## single In-for-Ti substitution 1.0 Å deep in the Si-terminated C49-TiSi$_2$(021) slab, a < c < b, In relaxes to an off-lattice position
BEEF-vdW on rescaled rev-vdW-DF2 geometries results
remark: the same calculation in rev-vdW-DF2 missed its lab check on pure metals; the real surface would probably be partly covered by its own adatoms
substitution energy of In for Ti (In referenced to gas-phase InH$_3$ minus 3/2 H$_2$, Ti to solid Ti): 0.14 eV

## single Pd_Si substitution in the top atomic plane of the Si-terminated (10$\bar{1}$1) surface of hexagonal MoSi$_2$
r2SCAN+rVV10 on rescaled rev-vdW-DF2 geometries results
remark: the same calculation in rev-vdW-DF2 missed its lab check on pure metals
E$_f$(Pd_Si) with respect to solid Pd and Si: 0.53 eV
E$_{segr}$ from a like site at 4.5 Å depth to this site (negative if exothermic): -1.00 eV